DFT results

At the RPBE//rev-vdW-DF2 level, the reaction ZrCp2Cl* → ZrCpCl* + (Cp)* on Al-terminated D023-ZrAl3(110) (remark: this method puts whole depositions too far uphill) shows a ΔE of reaction with adsorbates at infinite separation of -0.22 eV. At the HSE06-D3(BJ)//r²SCAN+rVV10 level, the reaction O-H* + WF6 → O-WF5* + HF (first ligand exchange) on hydroxylated monoclinic HfO2(-111) surface bearing 2.3 terminal OH, 2.3 bridging OH and 2.3 H2O per nm² (slab area 1.31 nm² per cell) (remark: not checked against measurements) shows a ΔE from infinitely separated reactants to infinitely separated products for the best of the sites tested of -1.59 eV. According to r²SCAN+rVV10, the etch step (*Ge)SiH3 + H(g) → *Ge• + SiH4(g) (H• breaking the last Si-Ge back bond, from the Si side) on Ge(111) capped by a monolayer of H, one on each topmost Ge (1.25 nm^2 surface supercell) (remark: not checked against measurements) has an overall reaction energy, separated reactants to separated products of -1.19 eV, a reaction energy before product desorption, relative to the separated reactants of -1.36 eV and a product desorption energy of 0.17 eV. According to RPBE//rev-vdW-DF2, the reaction Hdmap* → dmap* + H* on Al/Cu-terminated η2-CuAl(001) (axes b < c < a) (Hdmap: 1-dimethylamino-2-propanol, dmap: 1-dimethylamino-2-propoxide) (remark: not checked against measurements) has a ΔE of reaction with adsorbates at infinite separation of -0.95 eV.